Computed values

According to rev-vdW-DF2, the reaction AlH2(EtCp)* → AlH2* + (EtCp)* on Al/Co-terminated CoAl(110) (remark: this method missed its lab check; the saddle has no imaginary mode on a rigid slab) has an activation barrier from the adsorbed reactant of 0.61 eV and an energy of the transition state relative to the gas-phase reactant of -3.33 eV.
According to RPBE//rev-vdW-DF2, the elementary step *CH3C → *CH2C + *H on the Si/Ti-terminated (131) facet of TiSi2 (C54 structure, a < b < c) has an activation barrier from the adsorbed reactant of 0.62 eV.
According to RPBE//rev-vdW-DF2, the reaction Ru(EtCp)* → Ru(cyclo[C(CHCH3)CHCHCHCH])* + H* on Ru(0001) has an activation barrier from the adsorbed reactant of 1.09 eV.
According to r2SCAN+rVV10//rev-vdW-DF2, BH2F(ads) → BH2(ads) + F(ads) on the Rh(111) surface (remark: the same calculation in rev-vdW-DF2 missed its lab check; the path may rise further; only an estimate, as no saddle converged; the slab's lower magnetic state isn't used; the top lies below the separated reactants or products) has an activation barrier from the adsorbed reactant of -0.01 eV and an energy of the transition state relative to the gas-phase reactant of -0.14 eV.
According to optB88-vdW//rev-vdW-DF2, the reaction cyclo[C(CH3)(O)CHCHCHCHCH]* → PhMe* + O* on Mo(110) (remark: the same calculation in rev-vdW-DF2 missed its lab check) has an activation barrier from the adsorbed reactant of 0.11 eV.
At the r2SCAN+rVV10//rev-vdW-DF2 level, the decomposition of chemisorbed or physisorbed CH3CNCH3 to surface-bound CH3CNCH2 and H on Al/Rh-terminated RhAl(110) (remark: the same calculation in rev-vdW-DF2 missed its lab check) shows an activation barrier from the adsorbed reactant of 1.33 eV.
At the RPBE//rev-vdW-DF2 level, the reaction MoOI* → MoI* + O* on Si-terminated hexagonal MoSi2(10-11) shows an activation barrier from the adsorbed reactant of 0.22 eV.
At the RPBE//rev-vdW-DF2 level, CH3CCH(a) → CH3CC(a) + H(a) on the (110) face of CsCl-prototype RuSi terminated by both Ru and Si shows an activation barrier from the adsorbed reactant of 0.95 eV and an energy of the transition state relative to the gas-phase reactant of 0.11 eV.